Simulation summary

| Compound | Symmetry | System | Method | Remark | Result |
|---|---|---|---|---|---|
| TiCoBi | F-43m | (110) surface, 4.2 Å film | PBEsol | - | E_vac − E_CBM 4.08 eV |
| ZrTiSi4 | Pmmn | (010) slab, 5.4 Å thick film | PBEsol | doubtful: it includes the strain energy of another functional's geometry | specific surface energy 1.94 J m-2 |
| CdInAlO4 | R3m | (11-20) slab, 6.6 Å thick film | PBEsol | - | valence band maximum below the vacuum level 6.14 eV |
| IrCo | R-3m | (11-20) surface, 5.2 Å film | LDA | - | work function Φ 5.20 eV |
| Si3Ge2Sn | P3m1 | neutral V_Si (next to 3 Si and 1 Sn), 24-atom supercell, elemental reference states | r2SCAN | doubtful: it includes the strain energy of another functional's geometry | ΔE_f 1.66 eV |
| TiP-type hafnium phosphide | - | (11-20) slab, 5.4 Å thick film | r2SCAN | - | specific surface energy 1.84 J m-2 |
| AuScO2 | P6_3/mmc | - | MACE-MPA-0 (machine-learned potential) | - | formation enthalpy -2.32 eV per atom |
| beta-mercuric sulfide | F-43m | (110) slab, 12.5 Å thick film | PET-OMat-S (machine-learned potential) | - | specific surface energy 0.16 J m-2 |
| CaBiS2F | P4/nmm | two-dimensional structure, 1-layer-thick film | r2SCAN+D3(BJ) | - | theoretical E_g (direct) 0.962 eV |
| NaPd3O4 | Pm-3n | Pb_Na, site fraction 1/4 | PBE | doubtful | substitution energy 1.01 eV |
| zincblende hafnium monocarbide | - | (110) slab, 10.7 Å thick film | PBE | - | E_vac − E_CBM 3.03 eV |
| Nb3TaAl8 | Cm | - | PBEsol | - | formation enthalpy -0.31 eV per atom |
| Hf2SnS6 | - | neutral Sn_S (next to 2 Hf and 1 Sn) in a sheet, calculated in a cell of 27 atoms | LAK | doubtful: the k-points may have missed a band edge, or a crossing of bands | valence band maximum below the vacuum level 5.40 eV |
| Bi2Sb2STe2Se3 | Cm | - | PBE+D3(BJ) | - | formation enthalpy -0.30 eV per atom |
| Ba2NbRuO6 | Fm-3m | - | PBE | - | net magnetization 0.10 μB/atom |
| TiSSe | - | As_S in a sheet, site fraction 1/12 | PET-OMAD-S (machine-learned potential) | - | substitution energy 1.97 eV |
| Ti3VSi8 | C222 | Hf_Ti (site 2 of 2), site fraction 1/6 | PBEsol | - | substitution energy 0.36 eV |
| Cs2PtH6 | Fm-3m | - | PW91 | doubtful: it includes the strain energy of another functional's geometry | formation enthalpy -0.42 eV per atom |
| RuCuAl4 | P2_1/m | (100) slab, 4.1 Å thick film | PBEsol | - | nearest-neighbor distance averaged over all atoms 2.444 Å; film thickness measured between the outermost atomic centers 2.167 Å; minimum atomic pair distance r_min 2.404 Å |
| CsCl-type ruthenium monosilicide | Pm-3m | (110) slab, 12.3 Å thick film | LDA | - | work function Φ 5.24 eV |
| Si3C | P-1 | As_C, site fraction 1/8 | r2SCAN | - | lattice parameter along the a axis 3.523 Å; cell parameter along the b axis 6.093 Å; unit cell dimension c 6.202 Å; mean nearest-neighbor distance d_NN of the dopant site 2.042 Å; relative change in mean atomic volume 4.364 % |
| VNbO4 | I4_1md | neutral Nb_V, calculated in a cell of 36 atoms | PBEsol | - | mean density of states in a window of roughly ±0.4 eV centred on E_F 0.437 states/eV per atom; degree of spin polarisation around E_F 46.65 %; total magnetic moment per cell 11.29 μB; highest spin moment of any atom 1.366 μB |
| RuPtAl2 | Fm-3m | Cu substituting for Pt, 1 in 8 | r2SCAN | - | substitution energy 2.10 eV |
| TiRuIrAl | P4mm | neutral Ti_Al, calculated in a cell of 32 atoms | PBEsol | - | total magnetic moment per cell 0.942 μB; highest spin moment of any atom 0.097 μB |